Calculated properties

With r2SCAN+rVV10, we obtain for the etch reaction InF3(s) + 2 N2H4(g) → InF3(N2H4)2(g) of bulk InF3 [R-3c] a total reaction energy per atom removed of 0.72 eV.

With optB88-vdW//rev-vdW-DF2, we obtain for the reaction MoI4* + H* → MoI3* + HI* on Mo/Si-terminated tetragonal MoSi2(110) (remark: the same calculation in rev-vdW-DF2 missed its lab check; no saddle, and the path may rise further) a proposed-path barrier height with the reactants adsorbed far apart as the zero of energy of 1.50 eV.

With ωB97X-D3(BJ), we obtain for the product complex (PC) for WH(O)2Cl + H2 → WH2(O)2 + HCl (protolysis, gas phase) (singlet) a d(W–Cl) for the bond broken by the reaction of 2.70 Å, a W-Cl Mayer bond order (bond broken by the reaction) of 0.35, an interatomic distance for the H–H bond that undergoes cleavage of 2.46 Å, a Mayer index for the H–H bond that undergoes scission of 0.00, a W–H separation for the bond created by the reaction of 1.73 Å and a W–H Mayer BO (bond made in the reaction) of 0.95.

Calculations on Al on Si's site next to As on Si's site in alpha-quartz SiO2 [P3221] (net spin 0 μB at charge 0 and 1 μB at charge -1) with HSE06 (remark: one charge is never the lowest (negative U); such values missed their lab check) yield a luminescence band width at 0 K for capture of a hole by the defect with charge -1 of 0.73 eV.

With LC-ωPBE-D3(BJ)/SMD//B3LYP-D4, we obtain for the Si–Si bond-breaking reaction of NH4⁺/F⁻ with SiH(OH)2-SiH3, a cluster model for silicon, in water (3 further explicit waters, etchant at 1 mol/L, its parts already together, associative path) (remark: this method missed its lab check) a free energy of the pre-reaction complex with respect to the isolated reactants at 25 °C of 11.0 kJ/mol, an activation free energy from the separated reactants to the first transition state (Si–F bond formation) at 25 °C of 40.7 kJ/mol, a relative free energy ΔG of the adduct IM1 at 25 °C (separated reactants taken as zero) of 29.3 kJ/mol, a Gibbs free energy of TS2 (Si–Si bond cleavage) relative to the separated reactants at 25 °C of 69.2 kJ/mol, a G_rel of intermediate 2 after bond scission and attachment of a new group to the center (25 °C, reference: separated reactants) of 47.7 kJ/mol and a G_rel of the product complex (25 °C, reference: infinitely separated reactants) of -75.8 kJ/mol.

Calculations on one O2 molecule on free-standing trigonal-prismatic (1H) monolayer MoS2 with a single-ring pore of three Mo and three S columns (dissociated and chemisorbed) with r2SCAN+rVV10 (remark: one such state, which may not be the lowest) yield a calculated Γ–Γ electronic gap with 72 membrane atoms per supercell of 0.42 eV.

With PBEsol, we obtain for a lone Ta adatom at a square-microfaceted A step on Cu(111) (remark: the adatom is metastable, as it's lower once it enters or rearranges the surface; functionals disagree on its spin) a step attachment energy at the ascending step edge, relative to the terrace (negative if bound to the step) of -1.306 eV.

With PBE0-D3(BJ)/SMD//B3LYP-D4, we obtain for the cleavage of the Si–O bond by aqueous HF2⁻ in the Si(GeH3)3-OH cluster model of SiGe (3 further explicit waters, etchant at 1 mol/L, associative path) (remark: this method missed its lab check; the change with temperature is unreliable) a decadic logarithm of the Eyring–Polanyi rate per bond in s⁻¹ at 80 °C with etchant at 1 mol dm⁻³ of 2.8.

Calculations on an O atom (bonded to H and C; donating an H bond to O) of intact adsorbed hexafluoroacetylacetone (enol) on non-crystalline Al2O3 carrying 7.2 fluorine atoms per nm² of surface (coverage 0.90 per nm²) with PBEsol ΔSCF on r2SCAN+rVV10 geometries (remark: not checked against measurements; one small patch, and a learned potential made the glass; the surface is metastable, as it has a lower form) yield an O 1s XPS binding-energy shift w.r.t. O bonded to H and C in gas-phase 1,1,1,5,5,5-hexafluoro-2,4-pentanedione (Hhfac) of 0.05 eV.

Calculations on an ordered alloy with iron at a site fraction x = 1/16 on the molybdenum sublattice of Mo [Im-3m, No. 229] (neutral Mo15Fe cell of symmetry Pm-3m) with r2SCAN yield an average lattice parameter a referred to the host unit cell of 3.139 Å and an atomic magnetic moment of iron of 2.81 Bohr magnetons.

With one-shot HSE06 on r2SCAN+rVV10 orbitals and geometries, we obtain for an unsupported ultrathin film of rutile-phase SnO2 (P42/mnm) consisting of 4 cation planes parallel to (110) (2×1 cell, with 1 × (O replaced by 2 F) on each face per 43 Å² cell) (remark: not checked against measurements) a surface energy per unit area (mean of both faces, relative to the crystal and free HF and H2O at 0 K) of 0.48 J/m2, a ΔE vs. bulk rutile (P42/mnm) and free HF, H2O, 0 K of 161.2 meV per cation, an energy of the exchange reaction between the bare film and HF, evolving H2O, per O replaced by 2 F (negative if exothermic) of -1.971 eV and an ionisation energy change ΔIE from the bare film (bulk band-edge reference, two-face average) of 0.80 eV.

With PBEsol ΔSCF on HSE06 geometries, we obtain for an O atom (bonded to 2 Si at 1.64 to 1.66 Å with an angle of 139°; 2.0 Å from the defect's centre; 0.1 Å into the Si from the Si/SiO2 interface at the channel's lower face) at a Si dangling bond (backed by two Si and one O) with added F (charge 0; 0.2 Å into the amorphous SiO2 from the Si/SiO2 interface at the channel's lower face) in a stack of HfO2/SiO2/Si(001) structure with nitridation of the SiO2 layer (remark: atoms' shifts narrowly missed their lab check; one small model of the interface; includes this model's interface dipole) an O 1s binding energy shift with respect to the average peak position within the amorphous SiO2 on top of the channel without the defect of -0.71 eV, an initial-state part of the O 1s shift relative to the mean line inside the amorphous SiO2 on the channel's upper face without the defect of 0.22 eV and a final-state effect on the O 1s core-level shift relative to the mean O 1s line of pristine amorphous SiO2 on the channel's upper face of -0.93 eV.

With HSE06, we obtain for a complex of H at an interstitial site and a substitutional S impurity at the O site (H_i–S_O) in monoclinic HfO2 [P21/c, No. 14] (charge 0, spin 1/2, on the O site with 3 Hf at a mean 2.08 Å, about C1 symmetry, nucleus: O with 3 Hf at 2.05 to 2.13 Å and 1 H at 2.20 Å, 2.2 Å from the atom with the most spin) (remark: this charge is never the stable one) an isotropic ¹⁷O hyperfine constant A_iso of -23.2 MHz, an electron–nuclear dipolar coupling constant T for ¹⁷O (A∥ = A_iso + 2T) of -6.85 MHz, a ¹⁷O quadrupole coupling constant of 1.13 MHz, an EFG asymmetry parameter η of 0.54, a ∫(ρ↑ − ρ↓) dV over the atom's Voronoi cell of 0.039 electrons and a s contribution to the site's PAW-sphere spin magnetisation of 0.003 electrons.

Calculations on gaseous MoOFCl (name: chlorofluorooxomolybdenum) with G0W0@ωB97X-D3(BJ)//ωB97X-D3(BJ) (remark: not checked against measurements) yield an ionisation energy of occupied level 7, counted from the highest, degenerate levels grouped of 13.1 eV, an ionisation energy of occupied level 8, counted from the highest, degenerate levels grouped of 14.0 eV, an ionisation energy of occupied level 9, counted from the highest, degenerate levels grouped of 14.3 eV, an ionisation energy of occupied level 10, counted from the highest, degenerate levels grouped of 14.5 eV, an ionisation energy of occupied level 11, counted from the highest, degenerate levels grouped of 14.8 eV and an ionisation energy of occupied level 12, counted from the highest, degenerate levels grouped of 15.2 eV.

Calculations on Hf diffusion via vacancies in NbAl3 [I4/mmm, No. 139] (on Al's site, paired with a vacancy of Al, rich limits set by the pure elements or spontaneous vacancies, ignoring other compounds) with optB86b-vdW on r2SCAN geometries (remark: the same calculation in r2SCAN missed its lab check; an upper bound; diffusion in real samples may be far faster) yield a Nb-rich activation energy for diffusion via equilibrium vacancies of 2.63 eV and an Al-rich activation energy for diffusion via equilibrium vacancies of 3.19 eV.

Calculations on the reaction Al(CH3)2* → Al(CH3)* + CH3* on the Al/Rh termination of RhAl(110) precovered by C at 8.9 per nm² (1.01 nm² cell) with r2SCAN+rVV10//rev-vdW-DF2 (remark: this method puts whole depositions too far uphill; the surface itself rearranges; the layer rearranges into a lower form than its reference; the layer has a lower arrangement that the search missed; may include a further rebuilding of the surface; the layer is metastable) yield a Δ_rE for separately adsorbed species of -0.43 eV.